{"formula": "orthorhombic CaCdCu4O6", "sg": "Pmm2", "case": "+3% biaxial strain parallel to (100)", "xc": "OFR2", "electronic DOS in a window of about ±0.4 eV centered on the Fermi energy [states/eV per atom]": 0.298}
{"formula": "Sr2PdAl2Ga", "sg": "P-6m2", "xc": "PBEsol", "electronic DOS in a window of about ±0.4 eV centered on the Fermi energy [states/eV per atom]": 0.610, "polycrystalline shear modulus in the Voigt-Reuss-Hill approximation [GPa]": 26.82, "E_VRH [GPa]": 67.98, "C11 [GPa]": 108.5, "C12 [GPa]": 42.21, "C13 [GPa]": 31.02}